{"compound": "TS of the gas-phase ligand exchange Nb(CH3O)5 + SiH3N(CH3)2 → Nb(N(CH3)2)(CH3O)4 + SiH3OCH3", "system": "step 2 of 2 on the singlet surface", "method": "ωB97X-D3(BJ)", "scissile Nb–O bond distance [Å]": 3.20, "MBO of the Nb–O bond that breaks in the reaction": 0.04, "scissile Si–N bond distance [Å]": 2.96, "MBO of the Si–N bond that breaks in the reaction": 0.07, "separation of the niobium and nitrogen atoms between which the reaction forms a bond [Å]": 2.01, "bond order (Mayer) of the Nb–N bond formed on going from reactants to products": 0.81}